First-principles data

Within LAK with a full core hole on r2SCAN geometries, an O atom (of a hydroxyl; neighbours Zn at 2.04 Å (which has 5 O), Ga at 2.17 Å (6 O), In at 2.32 Å (6 O); H at 0.986 Å; 0.99 Å from the defect) at interstitial H (charge +1; as a hydroxyl; nearest metals Zn at 2.2 Å, In at 2.6 Å, Ga at 2.7 Å, In at 2.8 Å and Ga at 2.9 Å) in InGaZnO$_4$ in the amorphous phase (1 eV broadening, energy scale calibrated to ZnO's measured peak) (remark: not checked against measurements; a learned potential made the glass) is found to have a peak cross-section of the O K-edge absorption (1st of 2 peaks) of 1.41 Mb and a peak cross-section of the O K-edge absorption (2nd of 2 peaks) of 1.14 Mb.